According to DFT-PBE, the neutral V_W defect in WMoP3As [Cm, no. 8] (36-atom cell, from the pure elements) has an energy of formation of 1.88 eV.